one O2 molecule on free-standing monolayer 1H-MoS2 with one S vacancy in the upper face, in its physisorption well on the upper side | r2SCAN+rVV10 (remark: the molecule can also react with the sheet) | height of its centre of mass above the sheet's mid-plane 3.90 Å | lateral distance of the center of mass from the defect center 0.35 Å | acute angle between the molecule's axis and the sheet's normal 60 degrees | QTAIM charge of the molecule -0.04 e | shortest O(molecule)–Mo(sheet) distance 3.93 Å | shortest O(molecule)–S(sheet) distance 3.49 Å